Simulation summary

grain boundary diffusion of Zn along the Σ5 (210)[001] symmetric tilt grain boundary in fcc Cu
functional: r2SCAN
remark: this method missed its lab check
energy barrier for migration along [1-20] of the pair formed by Zn on a Cu site and a Cu vacancy: 0.53 eV
activation energy for migration of the Zn interstitial or interstitialcy along [001]: 0.65 eV